Crystal; Space group; System; Functional; Remark; Substitution energy [eV]
Ge5N8Si; Pm, no. 6; Al_{Ge} defect (site 3 of 5), 1/10 substitution; AM05; doubtful: it includes the strain energy of another functional's geometry; -0.87